Computed values

At the PBEsol ΔSCF on r2SCAN+rVV10 geometries level, a surface Ta atom (bonded to 10 Ta, and to Cl of the adsorbate; level with the adsorbate-free surface's top heavy atom; one of 7 alike) beside reacted MoCl5 (split into Mo (on Ta) and 5 × Cl (on Ta)) on clean (110) surface of tantalum (0.81 nm⁻² coverage) (remark: its lab check passed, but had no case like this; other products may be lower) shows an EB(Ta 4f7/2) (EF = 0, calibrated to one experimental line) of 21.94 eV and a tantalum 4f7/2 core-electron binding energy shift (ΔCEBE) from the same level in the substrate of 0.37 eV.
At the RPBE ΔSCF on r2SCAN+rVV10 geometries level, a surface Ta atom (bonded to 4 N, and to N of the adsorbate; 0.5 Å below the adsorbate-free surface's top heavy atom) beside intact adsorbed W(NtBu)2(NMe2)2 on distorted, bare (100) slab of cubic TaN (0.65 nm⁻² coverage) (remark: its lab check passed, but had no case like this; the thin slab distorts; the surface is metastable, as it has a lower form; the slab is probably too thin, so it may be 0.4 eV off; its calibration, in a metal, may not carry over; at best metastable, as a reacted form is lower; a bond of the surface opens) shows an EB(Ta 4f7/2) (EF = 0, calibrated to one experimental line) of 23.33 eV.